Calculated properties

DFT-r2SCAN gives Na₂Cu₂ZrO₄ [C2/m] (remark: doubtful) a hole effective mass mh* harmonically averaged over directions of 2.322 m_0.
TM gives LiAgZnBr₄ [I-4] a hole effective mass mh* harmonically averaged over directions of 0.987 m_0.
BEEF-vdW predicts that CsHS3 [P21] (remark: doubtful) has a hole effective mass mh* harmonically averaged over directions of 3.478 m_0.
optB86b-vdW predicts that Ba₄AsBr₅ [Immm] has a hole effective mass mh* harmonically averaged over directions of 2.606 m_0.
TASK gives CdAl₄As₄Se [R3m] a hole effective mass mh* harmonically averaged over directions of 0.369 m_0.
DFT-r2SCAN predicts that K3LuBr6 [R3] (remark: doubtful) has a hole effective mass mh* harmonically averaged over directions of 1.512 m_0.
DFT-r2SCAN predicts that Fr₂PbCl₄ [I4/mmm] has a hole effective mass mh* harmonically averaged over directions of 0.377 m_0.
optB86b-vdW gives Li₅AgH₄At₂ [C222] a hole effective mass mh* harmonically averaged over directions of 0.458 m_0.
r2SCAN+D3(BJ) gives ordered Zr₀.₂₅Ti₀.₇₅F₂ [R3m] a hole effective mass mh* harmonically averaged over directions of 1.485 m_0, a highest phonon frequency at q = 0 for the cell used in the calculation of 548.9 cm⁻¹ and an enthalpy of mixing ΔH_mix from the R3m end members TiF₂ and ZrF₂ of 14.50 meV per atom.
DFT-r2SCAN predicts that CdPb3S3Se [Pmmm] (remark: doubtful) has a hole effective mass mh* harmonically averaged over directions of 0.113 m_0.
DFT (LDA) gives AuRhO₂ [P6₃/mmc] a hole effective mass mh* harmonically averaged over directions of 3.498 m_0.
WC gives Y2InAlN4 [P3m1] (remark: doubtful) a hole effective mass mh* harmonically averaged over directions of 1.855 m_0.
DFT (LDA) predicts that PbLaZnNbO₆ [R3] has a hole effective mass mh* harmonically averaged over directions of 2.221 m_0.
DFT-PBEsol gives BaZrV₂O₈ [P-3m1] (remark: doubtful) a hole effective mass mh* harmonically averaged over directions of 2.089 m_0.
r2SCAN+D3(BJ) predicts that Sc3AlO6 [R-3] has a hole effective mass mh* harmonically averaged over directions of 2.002 m_0.
DFT-PBEsol predicts that Na₂PbSnCl₆ [R3] has a hole effective mass mh* harmonically averaged over directions of 1.065 m_0, an isotropic shear modulus μ (Hill approximation) of 5.97 GPa, a Hill Young's modulus EH of 16.32 GPa, an elastic tensor component C11 of 28.83 GPa and an elastic tensor component C12 of 19.51 GPa.
LAK predicts that MgBeZn₂S₄ [R3m] has a hole effective mass mh* harmonically averaged over directions of 0.623 m_0.
DFT-r2SCAN gives Ag₃AsS₂Te₂ [C2] (remark: doubtful) a hole effective mass mh* harmonically averaged over directions of 0.264 m_0.
vdW-DF2 predicts that KNaPbHgCl6 [R3] has a hole effective mass mh* harmonically averaged over directions of 1.609 m_0, a highest phonon frequency at q = 0 for the cell used in the calculation of 220.2 cm⁻¹ and an enthalpy of mixing ΔH_mix from the R3 end members K₂PbHgCl₆ and Na₂PbHgCl₆ of 5.277 meV per atom.
SCAN+rVV10 predicts that K₃SbTe₄ [I-43m] has a hole effective mass mh* harmonically averaged over directions of 0.848 m_0.
WC predicts that NaSr2AsO [P4/mmm] has a hole effective mass mh* harmonically averaged over directions of 0.178 m_0.
DFT-r2SCAN gives SrScInO₄ [Cmc2₁] (remark: doubtful) a hole effective mass mh* harmonically averaged over directions of 2.360 m_0.
DFT-PBEsol gives MgAg₂SiTe₄ [I-42m] a hole effective mass mh* harmonically averaged over directions of 0.197 m_0, an isotropic shear modulus μ (Hill approximation) of 13.89 GPa, a Hill Young's modulus EH of 37.90 GPa, an elastic tensor component C11 of 58.92 GPa and an elastic tensor component C12 of 41.64 GPa.
DFT-PBEsol predicts that MgCd₄S₂Se₃ [Imm2] has a hole effective mass mh* harmonically averaged over directions of 0.276 m_0.